compound  space group  system  theory  remark  result
β-Ga2O3  C2/m  Ca on Ga's site, charge 0, spin 1/2, on the Ga site with 6 O at a mean 2.00 Å, about C1 symmetry, nucleus: O with 3 Ga at 1.86 to 1.95 Å, 2.77 Å from the atom with the most spin  r²SCAN on HSE06 geometries  in a test radical the isotropic part was over 25% off the all-electron value  isotropic ¹⁷O hyperfine coupling a -8.79 MHz; axial ¹⁷O hyperfine coupling b (A∥ = a + 2b) -9.60 MHz
an O vacancy near the interface of orthorhombic Hf0.5Zr0.5O2(100) on amorphous Al2O3  -  5.1 Å into the amorphous Al2O3 from interface 2, at a site bonded to 3 Al  r2SCAN meta-GGA  one site in one model; a lower structure may be missing; the same calculation in HSE06 missed its lab check  effective correlation energy U (charge +1) 0.04 eV